RPBE+U gives the (11$\bar{2}$0) Fe$_2$HfMoSb$_2$ surface (R3m) (8.4 Å film) (remark: doubtful) a work function Φ of 4.02 eV.
PBE+D3(BJ) gives an atomically thin sheet of GaSeTeTl (P$\bar{3}$m1) (1 layer) a calculated band gap of 0.00 eV.
HSE06@PBE predicts that the (010) monoclinic O$_2$Zr surface (5.2 Å film) has a valence band maximum below the vacuum level of 5.07 eV.
In the lab, FePd (CuAuI type, P4/mmm) shows an ordered moment of 2.85 μB (for Fe). PBE gives FePd (R$\bar{3}$m) a mean density of states in a window of roughly ±0.4 eV centred on E$_F$ of 0.974 states/eV per atom, a spin polarisation near the Fermi level of -65.05 % and a max. atomic spin moment m$_s$ of 2.910 Bohr magnetons.